DFT results

* wurtzite CdSe (space group P63mc), F_i center: r2SCAN+rVV10 shortest F–Cd bond length, q = +1 2.23 angstrom